Simulation summary

When a Si monovacancy near the SiO2/Si(001) interface (model 3) (d = 3.3 Å into Si from interface 2, 4 bonded Si neighbours) is calculated with hybrid DFT (HSE06) (remark: one site in one model; the defect moves or rebonds away from this site; this method missed its lab check), the isotropic Si-29 hyperfine coupling of the atom with the most spin (charge state +1) is -222.7 MHz.
We ran ωB97M-V//ωB97X-D3(BJ) on the gas-phase dissociative ionization e⁻ + FeCp(CO) → Fe(CO)⁺ + Cp + 2 e⁻ (remark: not checked against measurements) and found that its thermochemical threshold energy at 0 K is 10.42 eV.
We ran r2SCAN+rVV10 on atomic O adsorbed on hydroxylated monoclinic ZrO2(-111), with 2.3 terminal OH, 2.3 bridging OH and 2.3 H2O per nm² (areal density of adsorbates: 0.75 nm⁻²) and found that its shortest bond from adsorbate O to surface Zr is 2.14 Å and its shortest bond from adsorbate O to surface O is 1.47 Å.
When SiH3Br adsorbed on Si-terminated C54-TiSi2(111) is calculated with r2SCAN+rVV10//rev-vdW-DF2 (remark: the same calculation in rev-vdW-DF2 missed its lab check; a pose with a barely broken bond is lower; some starts fell apart, so it may be short-lived), the adsorption energy (negative if bound) is -0.32 eV and the formation energy (against SiH4(g), HBr(g) and H2(g)) is -1.09 eV.